First-principles data

Q: What does PBEsol give for Ba2CdO3 (space group I4/mmm)?
A: The C$_{13}$ is 41.42 GPa, the C$_{33}$ is 99.09 GPa, the C$_{44}$ is 24.81 GPa, the Poisson's ratio ν$_H$ in the Hill approximation is 0.300, the polycrystalline P-wave velocity is 3.999 km/s and the isotropic aggregate V$_S$ is 2.138 km/s.

Q: What does PBEsol give for CdPbSSe (space group No. 160)?
A: The C$_{13}$ is 52.31 GPa, the C$_{33}$ is 92.99 GPa, the C$_{44}$ is 31.09 GPa, the Poisson's ratio ν$_H$ in the Hill approximation is 0.328, the polycrystalline P-wave velocity is 3.679 km/s and the isotropic aggregate V$_S$ is 1.860 km/s.

Task: estimate the r2SCAN result for MoPd$_3$ (space group No. 166).
Answer: C$_{13}$ 118.5 GPa, C$_{33}$ 366.8 GPa, C$_{44}$ 63.10 GPa, Poisson's ratio ν$_H$ in the Hill approximation 0.377, polycrystalline P-wave velocity 4.944 km/s and isotropic aggregate V$_S$ 2.200 km/s

Task: estimate the PBEsol result for Mn2Ta2CSi2 (space group I4/mmm).
Answer: C$_{13}$ 95.68 GPa, C$_{33}$ 512.7 GPa, C$_{44}$ 92.42 GPa, largest atomic spin magnetic moment 0.572 μB, Poisson's ratio ν$_H$ in the Hill approximation 0.277 and polycrystalline P-wave velocity 6.205 km/s

Task: estimate the PBEsol result for YGaN$_2$ (space group No. 156).
Answer: C$_{13}$ 102.5 GPa, C$_{33}$ 220.9 GPa, C$_{44}$ 23.72 GPa, Poisson's ratio ν$_H$ in the Hill approximation 0.366, polycrystalline P-wave velocity 5.883 km/s and isotropic aggregate V$_S$ 2.701 km/s

Q: What does r2SCAN give for AgCdAsS$_4$ (space group No. 82)?
A: The C$_{13}$ is 29.40 GPa, the C$_{33}$ is 43.28 GPa, the C$_{44}$ is 14.22 GPa, the Poisson's ratio ν$_H$ in the Hill approximation is 0.350, the polycrystalline P-wave velocity is 3.346 km/s and the isotropic aggregate V$_S$ is 1.608 km/s.

Task: estimate the r2SCAN result for Gd2Ag2In (space group P4/mbm).
Answer: C$_{13}$ 60.61 GPa, C$_{33}$ 84.10 GPa, C$_{44}$ 41.58 GPa, largest atomic spin magnetic moment 7.247 μB, Poisson's ratio ν$_H$ in the Hill approximation 0.318 and polycrystalline P-wave velocity 3.529 km/s

Q: What does r2SCAN give for Gd6Cu2ZnAg3 (space group I4mm)?
A: The C$_{13}$ is 58.23 GPa, the C$_{33}$ is 85.38 GPa, the C$_{44}$ is 32.01 GPa, the largest atomic spin magnetic moment is 7.336 μB, the Poisson's ratio ν$_H$ in the Hill approximation is 0.349 and the polycrystalline P-wave velocity is 3.334 km/s.

Task: estimate the LDA result for Cs$_3$Au$_2$I (space group No. 123).
Answer: C$_{13}$ 16.25 GPa, C$_{33}$ 35.73 GPa, C$_{44}$ 12.18 GPa, Poisson's ratio ν$_H$ in the Hill approximation 0.272, polycrystalline P-wave velocity 2.235 km/s and isotropic aggregate V$_S$ 1.250 km/s

Task: estimate the PBEsol result for PdPtSi$_2$ (space group No. 99).
Answer: C$_{13}$ 136.2 GPa, C$_{33}$ 387.8 GPa, C$_{44}$ 91.79 GPa and Poisson's ratio ν$_H$ in the Hill approximation 0.330

Task: estimate the SOGGA result for MnFe$_2$MgN (space group No. 123).
Answer: C$_{13}$ 121.5 GPa, C$_{33}$ 426.6 GPa, C$_{44}$ 109.6 GPa, largest atomic spin magnetic moment 1.425 μB, magnetocrystalline anisotropy energy E$_{MCA}$ (positive favors an easy axis) -0.020 meV/atom and magnetocrystalline anisotropy energy density (positive for an easy axis) -0.306 MJ/m³

Q: What does PBEsol give for ordered Mg$_{0.25}$Zn$_{0.75}$Te (space group No. 115)?
A: The C$_{13}$ is 37.86 GPa, the C$_{33}$ is 65.27 GPa, the C$_{44}$ is 24.56 GPa, the Poisson's ratio ν$_H$ in the Hill approximation is 0.317, the polycrystalline P-wave velocity is 3.735 km/s and the isotropic aggregate V$_S$ is 1.935 km/s.

Task: estimate the vdW-DF2 result for IrPt (space group I41/amd).
Answer: C$_{13}$ 166.0 GPa, C$_{33}$ 306.8 GPa, C$_{44}$ 102.4 GPa, Poisson's ratio ν$_H$ in the Hill approximation 0.320, polycrystalline P-wave velocity 4.119 km/s and isotropic aggregate V$_S$ 2.121 km/s

Task: estimate the PBEsol result for Ta$_2$Pt$_9$Ni (space group No. 123).
Answer: C$_{13}$ 229.3 GPa, C$_{33}$ 374.2 GPa, C$_{44}$ 139.2 GPa, largest atomic spin magnetic moment 0.488 μB, Poisson's ratio ν$_H$ in the Hill approximation 0.327 and polycrystalline P-wave velocity 4.562 km/s

Q: What does r2SCAN give for CaBePH (space group No. 156)?
A: The C$_{13}$ is 28.87 GPa, the C$_{33}$ is 114.5 GPa, the C$_{44}$ is 60.77 GPa, the Poisson's ratio ν$_H$ in the Hill approximation is 0.176, the polycrystalline P-wave velocity is 7.950 km/s and the isotropic aggregate V$_S$ is 4.987 km/s.

Task: estimate the PBEsol result for Cr13CoIr2 (space group P4/mmm) (remark: doubtful).
Answer: C$_{13}$ 158.8 GPa, C$_{33}$ 402.8 GPa, C$_{44}$ 138.8 GPa, largest atomic spin magnetic moment 1.414 μB, Poisson's ratio ν$_H$ in the Hill approximation 0.275 and polycrystalline P-wave velocity 6.408 km/s

Task: estimate the r2SCAN result for BeCdSiO$_4$ (space group No. 82).
Answer: C$_{13}$ 90.30 GPa, C$_{33}$ 125.4 GPa, C$_{44}$ 66.02 GPa, Poisson's ratio ν$_H$ in the Hill approximation 0.297, polycrystalline P-wave velocity 6.613 km/s and isotropic aggregate V$_S$ 3.556 km/s

Q: What does rVV10 give for 3R-NbS$_2$ (space group No. 160)?
A: The C$_{13}$ is 11.80 GPa, the C$_{33}$ is 52.49 GPa, the C$_{44}$ is 8.58 GPa and the Poisson's ratio ν$_H$ in the Hill approximation is 0.292.

Q: What does HSE06 give for NbCu2Al (space group P4/mmm)?
A: The C$_{13}$ is 121.6 GPa, the C$_{33}$ is 183.6 GPa, the C$_{44}$ is 118.8 GPa and the Poisson's ratio ν$_H$ in the Hill approximation is 0.296.

Task: estimate the r2SCAN result for MnCo$_2$Pd$_9$ (space group No. 123).
Answer: C$_{13}$ 145.1 GPa, C$_{33}$ 225.9 GPa, C$_{44}$ 85.77 GPa, largest atomic spin magnetic moment 4.235 μB, Poisson's ratio ν$_H$ in the Hill approximation 0.340 and polycrystalline P-wave velocity 4.847 km/s

Q: What does PBEsol give for VSiC$_2$ (space group No. 160)?
A: The C$_{13}$ is 109.6 GPa, the C$_{33}$ is 399.5 GPa, the C$_{44}$ is 54.21 GPa, the Poisson's ratio ν$_H$ in the Hill approximation is 0.306, the polycrystalline P-wave velocity is 9.243 km/s and the isotropic aggregate V$_S$ is 4.884 km/s.

Q: What does PBEsol give for BiGaO$_2$S (space group No. 99)?
A: The C$_{13}$ is 62.43 GPa, the C$_{33}$ is 136.3 GPa, the C$_{44}$ is 31.16 GPa, the Poisson's ratio ν$_H$ in the Hill approximation is 0.316, the polycrystalline P-wave velocity is 4.824 km/s and the isotropic aggregate V$_S$ is 2.501 km/s.

Task: estimate the PBEsol result for CoSc$_2$O (space group No. 166).
Answer: C$_{13}$ 90.60 GPa, C$_{33}$ 261.6 GPa, C$_{44}$ 55.24 GPa, Poisson's ratio ν$_H$ in the Hill approximation 0.311, polycrystalline P-wave velocity 6.522 km/s and isotropic aggregate V$_S$ 3.417 km/s

Q: What does r2SCAN give for VRuCo$_2$ (space group No. 123)?
A: The C$_{13}$ is 202.8 GPa, the C$_{33}$ is 427.2 GPa, the C$_{44}$ is 201.0 GPa, the Poisson's ratio ν$_H$ in the Hill approximation is 0.276, the polycrystalline P-wave velocity is 7.022 km/s and the isotropic aggregate V$_S$ is 3.908 km/s.

Q: What does PBEsol give for HfNi$_2$Zn (space group No. 123)?
A: The C$_{13}$ is 134.4 GPa, the C$_{33}$ is 243.4 GPa, the C$_{44}$ is 57.36 GPa, the Poisson's ratio ν$_H$ in the Hill approximation is 0.350, the polycrystalline P-wave velocity is 4.593 km/s and the isotropic aggregate V$_S$ is 2.207 km/s.

Q: What does PBEsol give for ScGa$_2$AlN$_4$ (space group No. 82)?
A: The C$_{13}$ is 150.3 GPa, the C$_{33}$ is 232.6 GPa, the C$_{44}$ is 108.3 GPa, the Poisson's ratio ν$_H$ in the Hill approximation is 0.316, the polycrystalline P-wave velocity is 7.676 km/s and the isotropic aggregate V$_S$ is 3.979 km/s.

Task: estimate the r2SCAN result for PbGeSeO$_6$ (space group No. 149).
Answer: C$_{13}$ 67.65 GPa, C$_{33}$ 151.2 GPa, C$_{44}$ 45.69 GPa, Poisson's ratio ν$_H$ in the Hill approximation 0.299, polycrystalline P-wave velocity 5.571 km/s and isotropic aggregate V$_S$ 2.981 km/s

Task: estimate the PBEsol result for Y$_2$InGaC$_2$O$_2$ (space group No. 156).
Answer: C$_{13}$ 91.38 GPa, C$_{33}$ 235.4 GPa, C$_{44}$ 65.48 GPa, Poisson's ratio ν$_H$ in the Hill approximation 0.269, polycrystalline P-wave velocity 6.449 km/s and isotropic aggregate V$_S$ 3.627 km/s

Task: estimate the PBEsol result for InPbIO$_6$ (space group No. 149).
Answer: C$_{13}$ 55.88 GPa, C$_{33}$ 92.83 GPa, C$_{44}$ 37.08 GPa, Poisson's ratio ν$_H$ in the Hill approximation 0.325, polycrystalline P-wave velocity 4.551 km/s and isotropic aggregate V$_S$ 2.315 km/s

Task: estimate the r2SCAN result for PdAuSn$_2$ (space group No. 164) (at 2 gigapascals).
Answer: C$_{13}$ 90.27 GPa, C$_{33}$ 172.3 GPa, C$_{44}$ 51.95 GPa, Poisson's ratio ν$_H$ in the Hill approximation 0.380, polycrystalline P-wave velocity 3.784 km/s and isotropic aggregate V$_S$ 1.663 km/s

Task: estimate the r2SCAN result for GaAl$_4$P$_4$As (space group No. 82).
Answer: C$_{13}$ 63.98 GPa, C$_{33}$ 134.7 GPa, C$_{44}$ 66.59 GPa, Poisson's ratio ν$_H$ in the Hill approximation 0.253, empirically estimated Vickers hardness 7.815 GPa and polycrystalline P-wave velocity 7.236 km/s

Q: What does PBEsol give for LaCoPtSi$_2$ (space group No. 129)?
A: The C$_{13}$ is 120.2 GPa, the C$_{33}$ is 202.4 GPa, the C$_{44}$ is 74.64 GPa, the largest atomic spin magnetic moment is 0.467 μB, the Poisson's ratio ν$_H$ in the Hill approximation is 0.316 and the polycrystalline P-wave velocity is 5.103 km/s.